Calculated properties

When La8Ni3CoO16 [Pmma, orthorhombic] is calculated with r2SCAN+U, the net moment is 0.00 μB/atom.